First-principles data

La$_{3}$AuAl$_{3}$Si$_{2}$(10-10) surface (space group #189), 6.2 Å film
functional: r²SCAN+SOC
work function: 2.44 eV